First-principles data

formula & symmetry & system & theory & remark & result \\
\hline
zinc blende BAs & - & C$_\text{As}$-As$_\text{B}$ pair, in its lowest form at each charge & r2SCAN meta-GGA & not checked against measurements & algebraically smallest eigenvalue of P$_{ij}$, the elastic dipole tensor, in the -1 charge state with E$_{F}$ at the valence-band edge (positive if the crystal expands) -4.4 eV; intermediate principal value of the elastic dipole tensor (positive = expansive) for charge state -1, Fermi level at the VBM -4.4 eV; most positive principal value of the elastic dipole tensor for charge state -1, Fermi level pinned at the VBM (positive for an expansive defect) 12.1 eV \\
amorphous InGaZnO4 (cooled at 3 K/ps) & - & O atom (neighbours Zn at 1.85 Å (which has 3 O), In at 2.10 Å (4 O), Ga at 2.14 Å (5 O), In at 2.19 Å (6 O); 2.54 Å from the defect) at an O vacancy with one H 2.8 Å away (charge 0; as H on metal; the missing O was bonded to 1 Ga and 3 Zn; the metals nearest to the vacant site are Zn at 1.9 Å, In at 2.2 Å, Zn at 2.6 Å, Zn at 2.7 Å and Zn at 3.1 Å) & LAK on r²SCAN geometries & not checked against measurements; a learned potential made the glass; it may ionize in a larger cell; this form is never the stable one in HSE06 & isotropic hyperfine interaction constant of the ¹⁷O nucleus -49.6 MHz; smallest-magnitude principal value of the ¹⁷O hyperfine tensor -41.0 MHz; ¹⁷O HFC tensor principal value of intermediate magnitude -41.4 MHz; ¹⁷O hyperfine tensor eigenvalue of greatest magnitude -66.3 MHz \\
diamond-cubic Ge & Fd-3m & C on Ge's site next to a vacancy of Ge, at the measured lattice, charge -3, spin 1/2, about Cs symmetry, nucleus: Ge with 4 Ge at 2.45 to 2.46 Å, 5.8 Å from the atom with the most spin, mean of 2 alike & r²SCAN on HSE06 geometries & the isotropic part lacks core polarization & isotropic hyperfine coupling A$_{iso}$ of the ⁷³Ge nucleus -2.37 MHz; ⁷³Ge axial hyperfine parameter b (defined by A∥ = a + 2b) -1.01 MHz \\
bare Re(0001) & - & reaction Ti(NMe2)4 → Ti(NMe2)3* + NMe2* (dissociative adsorption), 1.05 nm² cell & RPBE//r²SCAN+rVV10 & r2SCAN+rVV10 missed its lab check on barriers & activation barrier from the adsorbed state 0.74 eV; ΔE$_{TS}$ with reactants at infinite separation as reference 1.16 eV; reverse activation barrier E$_{a}$(rev) 0.25 eV; overall activation energy, largest rise from any state to a later one 1.16 eV \\
bare monoclinic HfO2(-111) & - & O atom (bonded to C, and to Hf of the surface; O-C 1.27 Å, O-surface Hf 2.20 Å) of intact adsorbed dicobalt hexacarbonyl tert-butylacetylene, coverage 0.76 per nm² & HSE06 ΔSCF on r²SCAN+rVV10 geometries & its lab check passed, but had no case like this; at best metastable, as a reacted form is lower & E$_{B}$(O 1s) (adsorbate-free surface E$_{vac}$ = 0, calibrated to one experimental line) 536.45 eV; O 1s BE shift from the substrate signal 0.97 eV \\
amorphous Ga-Zn oxide (Ga:Zn = 1:2) & - & O atom (neighbours Ga at 1.82 Å (which has 4 O), Ga at 1.89 Å (4 O), Ga at 1.91 Å (4 O); 2.5 Å from the defect) at an O vacancy (charge +2; the missing O was bonded to 2 Ga and 2 Zn; nearest metals Zn at 2.1 Å, Ga at 2.2 Å, Ga at 2.5 Å, Zn at 2.6 Å and Zn at 3.1 Å) & r²SCAN ΔSCF & not checked against measurements; a learned potential made the glass; includes a lasting rearrangement of the glass; without the cell's charged background, about 0.2 eV higher per unit of positive charge & XPS chemical shift ΔE$_{b}$ of the O 1s level relative to its mean in the defect-free film 0.98 eV \\
cubic Ir & Fm$\bar{3}$m & cleavage fracture on a (111) plane decorated with Ca_Ir substitutional defects, 3.91 Ca per nm² or 1 per 4 primitive cells of the plane, neutral cell, cut between atomic planes 2.22 Å apart & PBEsol on rescaled r²SCAN geometries & not checked against measurements & change in the work of rigid separation from the pure host value, per calcium atom -0.61 eV; critical stress σ$_{c}$ for rigid cleavage, estimated at the r²SCAN peak-stress opening 38.9 GPa; relative change in peak traction compared with the pure crystal, estimated at the r2SCAN peak opening -13.0 % \\
periclase (MgO) & - & vacant Mg lattice site, charge -2 & r²SCAN + T-matrix & not checked against measurements; the defect's scattering is probably a little low; a charged defect's resonance can depend on the cell's size; the change in the bonds probably reaches beyond the atoms calculated; a lower structure may have been missed; this charge state may not be the stable one & ν$_{res}$, lowest resonant scattering frequency of phonons, sharp or broad, from phase shifts 7.5 THz \\
HfZrO4 & Pc & Mg on Hf's site next to a vacancy of O, polar orthorhombic phase, Hf and Zr in alternate (001) planes, charge -1, spin 1/2, on the O site with 2 Hf and 1 Zr at a mean 2.11 Å, about C1 symmetry, nucleus: Mg with 5 O at 2.09 to 2.19 Å, part of the defect, 3.97 Å from the atom with the most spin & PBEsol on HSE06 geometries & - & C$_{Q}$(²⁵Mg) -7.09 MHz; site spin magnetisation (Voronoi-cell integration) 0.108 electrons \\
amorphous Al$_{2}$O$_{3}$ with 7.2 F atoms/nm² & - & As atom (bonded to 3 H, and to Al of the surface) of intact adsorbed AsH3, coverage 0.90 per nm² & r²SCAN+rVV10 & one small patch, and a learned potential made the glass; the surface is metastable, as it has a lower form & length of the As–H bond 1.50 angstrom; distance from adsorbate As to the bonded surface Al atom 2.66 angstrom; perpendicular height above the outermost heavy atom of the adsorbate-free substrate 0.8 angstrom \\
aqueous conversion of [Cr(C2H6NO)(H2O)4]²⁺ (octahedral, quartet, ligand bound by 1 alcohol O and 1 amine N) to [Cr(C2H7NO)(OH)(H2O)4]²⁺ (octahedral, quartet, ligand bound by 1 alcohol O, protonated at amine N) & - & balanced by liquid water; ligand, in any protonation state: ethanolamine & LC-ωPBE-D3(BJ)/SMD//B3LYP-D4 with no outer waters & not checked against measurements & standard free energy change ΔG° at 25 °C 17.2 kJ/mol \\
Sb on Pd's site in amorphous Pd80Si20 & - & mean over sites & r2SCAN meta-GGA & not checked against measurements; a learned potential made the glass; sites were chosen for an easy hop of the host's atom & hopping barrier to a neighbouring vacant Pd site 0.29 eV \\
single iron adatom on the (111) surface of TiN with a full monolayer of oxygen where the next nitrogen layer would be & - & unreacted with the surface & RPBE & the same calculation in r2SCAN+rVV10 missed its lab check; an idealized termination & energy required to remove the adatom from the surface to vacuum as a free atom 2.30 eV \\
amorphous Ga-Zn mixed oxide with a molar Ga-to-Zn ratio of 2:1 & - & Zn atom (bonded to 4 O; to 3 O without the defect; 3.77 Å from the defect) at an O vacancy holding one H (charge -1; as H on metal; the missing O was bonded to 2 Ga and 1 Zn; nearest metals Ga at 1.4 Å, Zn at 1.8 Å, Ga at 2.2 Å, Ga at 3.1 Å and Ga at 3.2 Å) & LAK on r²SCAN geometries & such values missed their lab check; a learned potential made the glass; metals trap two of the electrons & ⁶⁷Zn C_Q -28.2 MHz \\
monoclinic ZrO2 & P21/c & Al on Zr's site next to Ta on Zr's site, charge +1, spin 1/2, about C1 symmetry, nucleus: Zr with 7 O at 2.04 to 2.36 Å, 2.36 Å from the atom with the most spin & r²SCAN on HSE06 geometries & a lower, rearranged state exists; the isotropic part lacks core polarization; in a test radical the isotropic part was over 25% off the all-electron value & ⁹¹Zr anisotropic hyperfine coupling constant b (A∥ = a + 2b) 0.63 MHz \\
bixbyite Y$_{2}$O$_{3}$ & - & Fe$_\text{Y}$, on the Y site with 6 O neighbours at a mean 2.28 Å, net spin 5 μB at charge 0 and 4 μB at charge -1 & r2SCAN meta-GGA & this method missed its lab check & (0/-) thermodynamic transition level above the valence band edge 2.94 eV; (0/-) thermodynamic transition level below the conduction band edge 1.73 eV \\
AlN(10$\bar{1}$0) with 1 ML NH$_{2}$ atop surface Al and 1 ML H atop surface N (one per site) & - & band of the symmetric Hf-N stretch of NH2 bonded to Hf (one mode per cell) at the reacting site after the step N-H* + N-Hf(NH2)3* → (N)2Hf(NH2)2* + NH3 (earlier: HfCl4 binds at N-H and loses Cl as HCl, then NH3 replaces the grafted group's Cl with NH2, releasing HCl (three times)), 0.9 nm² cell & GGA-PBEsol & the product may have lower forms; less sure, as it couples to atoms that were held & harmonic vibrational wavenumber ν̃ 565 cm-1 \\
amorphous In-Ga oxide (In:Ga = 2:1) & - & nearest metal to an H on metal at interstitial H (charge -1) & r2SCAN meta-GGA & such values missed their lab check, which had only other elements; a learned potential made the glass; some sites include a lasting rearrangement of the glass; most sites probably have a lower form & average absolute quadrupolar coupling constant C_Q of In-115, 3 sites bonded to 6 O and 1 H 275 MHz \\
orthorhombic TiSi$_{2}$ & Cmcm & suspended 0.45 nm diameter [001]-oriented nanowire, 4 atoms per repeat, as TiSi3, 300 K, current along the wire & RPBE on rescaled r²SCAN geometries & not checked against measurements; partly reconstructed from the ideal cut & ballistic conductance 1.94 G₀; specific ballistic conductance G$_{b}$/A 0.926 ×10¹⁵ S/m²; area-normalized ballistic conductance relative to bulk 2.53; conductivity ratio σ/σ$_{bulk}$ assuming equal, constant relaxation times 2.38; ratio of majority-spin to total ballistic conductance 100 % \\
hexagonal Ti$_{3}$SiC$_{2}$ & P6$_{3}$/mmc & vacancy-mediated manganese diffusion, on Si's site, paired with a vacancy of Si & optB86b-vdW on r²SCAN geometries & not checked against measurements & vacancy–solute binding energy, positive for attraction -0.03 eV \\
free-standing (111) slab of polar orthorhombic (Pca21) ZrO$_{2}$ with 6 cation layers & - & polar axis c, with 1 × (OH⁻ added on the positive face and H⁺ added on the negative face), doped with 1 Si for Zr per 46 Å² cell, dopants in the outermost cation layer at the polarization's positive face & r²SCAN+rVV10 & not checked against measurements & effective coordination number averaged over Si sites 4.0; mean Si bond distance 1.640 angstrom; average Bader charge on the silicon atoms 3.20 e; mean Δ(bond vector) far from dopants 0.01 angstrom \\
cubic Au & Fm$\bar{3}$m & Mn replacing Au at the coherent twin interface with (111) twin plane & r2SCAN meta-GGA & this method missed its lab check & Δγ per 1% of sites (dilute random solution estimate) -0.1 mJ/m² \\
hexagonal NbSi$_{2}$ & P6$_{2}$22 & solute Zn atoms, rich limits set by the pure elements or spontaneous vacancies, ignoring other compounds & PBEsol on r²SCAN geometries & the same calculation in r2SCAN missed its lab check & activation energy for Si-vacancy-mediated diffusion at equilibrium under Nb-rich conditions, referenced to the most stable site 2.60 eV; Q (V_Si mechanism, equilibrium, Si-rich, from the most stable site) 3.58 eV \\
gaseous SiCl(OMe)3 & - & name: chlorotrimethoxysilane & binary-encounter-Bethe (BEB) theory on Hartree-Fock orbitals with an ωB97M-V threshold & this method missed its lab check & peak total electron-impact ionisation cross-section 17.8 Å² \\
free-standing 1T-HfSe$_{2}$ ML with CH in place of one Se atom & - & - & r²SCAN+rVV10 & depends on the cell's size; not checked against measurements & formation energy when neutral (from graphite, H2 gas and solid Se) 2.87 eV \\
WS$_{2}$ & - & PKA on the W sublattice, 2H polytype, bonded to 6 S, 150-atom cell at 0 K, at r2SCAN+rVV10's lattice, kicked about 3° off [-1010], 38° from pointing at a bonded neighbour, on a line that passes 1.5 Å from the S atom 1.9 Å ahead & r²SCAN molecular dynamics & not checked against measurements; may be off, as a trajectory didn't conserve energy well; from the kinematics of one head-on collision with a free atom & lowest Xe ion impact energy that can deliver the threshold recoil for any residual damage 32.0 eV; minimum electron kinetic energy to reach the recoil threshold for any residual lattice damage 1200 keV \\
Al vacancy near the interface of SiO$_{2}$ on polar Al$_{0.25}$Ga$_{0.75}$N surfaces & - & 5.8 Å into the Al0.25Ga0.75N from interface 1, the metal face, (0001), of Al0.25Ga0.75N against SiO2, at a site bonded to 4 N, Fermi level at the VBM of Al0.25Ga0.75N, against fcc Al & HISS & one site in one model; the defect moves or rebonds away from this site; not converged with the cell's size; a hybrid's energy for a metal is a doubtful reference; not checked against measurements & formation energy for a defect charge of +2 7.22 eV \\
α-cristobalite SiO2(101) with 4.9 single silanols per nm² & - & reaction O-W(NtBu)2(NMe2)* + NH2 → O-W(NtBu)2(NMeCH2)* + NH3 (hydrogen abstraction by a radical; following O-H* + W(NtBu)2(NMe2)2 → O-W(NtBu)2(NMe2)* + HNMe2; the grafted W is bonded to one O of the surface), 1.63 nm² cell & rev-vdW-DF2//r²SCAN+rVV10 & not checked against measurements; no other adsorption site was searched & adsorption energy prior to reaction (negative values indicate binding) -0.17 eV \\
amorphous In-Ga-Zn oxide (In:Ga:Zn = 1:3:2) & - & In atom (bonded to 4 O; 3.70 Å from the defect) at an O vacancy holding one H (charge -1; as H on metal; the missing O was bonded to 2 Ga and 1 Zn; nearest metals Ga at 1.5 Å, Ga at 1.7 Å, Zn at 2.3 Å, Ga at 3.2 Å and Ga at 3.3 Å) & LAK on r²SCAN geometries & such values missed their lab check, which had only other elements; a learned potential made the glass; metals trap two of the electrons, and in HSE06 such forms are almost never as stable as charge +1 & ¹¹⁵In nuclear quadrupole coupling constant (C_Q) -157 MHz \\
amorphous ZrO2 on amorphous Al2O3 & - & Zr atom (bonded to 6 O at 1.94 to 2.37 Å; 2.1 Å from the defect's centre; 0.4 Å into the amorphous ZrO2 from the interface) at an O vacancy (charge +2; 0.5 Å into the amorphous Al2O3 from the interface) in a stack & PBEsol ΔSCF on HSE06 geometries & atoms' shifts narrowly missed their lab check; one small model of the interface; includes a wider rearrangement of the stack; not converged with the cell's size & E$_{B}$(Zr 3d, with defect) − E$_{B}$(Zr 3d, same atom without defect) 0.35 eV; Zr 3d binding-energy shift excluding final-state screening, vs. the same atom with no defect 0.41 eV \\
amorphous In-Zn mixed oxide with a molar In-to-Zn ratio of 1:3 & - & In atom (bonded to 6 O; 2.93 Å from the defect) at interstitial H (charge -1; as H on metal; nearest metals Zn at 1.6 Å, Zn at 1.7 Å, Zn at 2.7 Å, In at 2.9 Å and Zn at 3.2 Å) & LAK on r²SCAN geometries & such values missed their lab check, which had only other elements; a learned potential made the glass; usually not the lowest form at this charge; includes a lasting rearrangement of the glass & ¹¹⁵In nuclear quadrupole coupling constant (C_Q) -257 MHz \\
aqueous etching of the B–O linkage of the cluster BF$_{2}$-OSi(OH)$_{3}$, modelling borosilicate glass, by HF in combination with H$_{3}$PO$_{4}$ & - & 3 further explicit waters, etchant at 1 mol/L, its parts already together, associative path & ωB97M-V/C-PCM//B3LYP-D4 & this method missed its lab check & Gibbs free energy of association of the separated reactants into the reactant complex at 25 °C 27.7 kJ/mol; Gibbs free energy of the first intermediate (adduct) relative to the separated reactants at 25 °C -35.1 kJ/mol; Gibbs energy ΔG of the 2nd intermediate (addition complex) relative to the infinitely separated reactants at 25 °C -14.4 kJ/mol; Gibbs free energy of the product complex relative to the separated reactants at 25 °C -26.3 kJ/mol \\